formula, case, theory, remark, isotropic ¹¹⁵In hyperfine coupling [MHz], principal ¹¹⁵In hyperfine value (smallest in size) [MHz], principal ¹¹⁵In hyperfine value (middle in size) [MHz], principal ¹¹⁵In hyperfine value (largest in size) [MHz]
am-InGaZnO4, "In atom (neighbours O at 2.08, 2.09, 2.17, 2.22, 2.25 and 2.29 Å; nearest metal Zn at 3.13 Å; 5.13 Å from the defect) at interstitial H (charge 0; as H on metal; nearest metals Zn at 1.7 Å, Zn at 1.7 Å, Ga at 3.1 Å, Ga at 3.2 Å and Zn at 3.4 Å)", LAK on r2SCAN geometries, a learned potential made the glass; the structure isn't a minimum in HSE06; the isotropic part lacks core polarization; this form is never the stable one in HSE06, -27.6, -26.8, -27.7, -28.2